First-principles data

DFT-r2SCAN gives Ag1 B1 O4 Zn2 in I-42m an average volume of silver atoms by Bader partitioning of 16.4 Å³, an average volume of zinc atoms by Bader partitioning of 9.8 Å³, an average volume of boron atoms by Bader partitioning of 1.2 Å³ and an average volume of oxygen atoms by Bader partitioning of 11.4 Å³.